DFT results

| formula | symmetry | case | theory | calculated band gap [eV] |
|---|---|---|---|---|
| Ni4Si | I4/m | (110) surface, 11.5 Å film | PBEsol | 0.00 |
| (10-10) PdCrP surface | P-62m | 16.4 Å thick film | HSE06 | 0.00 |